* tetragonal Sn₃Ir₄Ba₂Sb (P4̄m2, No. 115): r²SCAN number of electrons in occupied 5p states per Sn atom 2.8, centre of gravity of the occupied Sn 5p states with respect to the Fermi energy -3.37 eV, number of electrons in occupied 5s states per Sb atom 1.6, centre of gravity of the occupied Sb 5s states with respect to the Fermi energy -9.93 eV, number of electrons in occupied 5p states per Sb atom 3.4, centre of gravity of the occupied Sb 5p states with respect to the Fermi energy -3.80 eV
* trigonal NpInPbBr₆ (P3̄1c, No. 163), 237Np Mössbauer parameters: r²SCAN chemical isomer shift of neptunium with respect to NpAl₂ 29 mm/s
* tetragonal Au₄ZrSc₅ (P4/mmm, No. 123): r²SCAN shear modulus μ 41.2 GPa, modulus of elasticity in tension 109 GPa, Poisson's coefficient ν 0.32, calculated density 9.05 g/cm^3, bulk modulus −V(∂P/∂V) 99.6 GPa, universal anisotropy 0.37
* Sr8AuAs5 (I-4): r2SCAN+rVV10 enthalpy of formation -1.30 eV/atom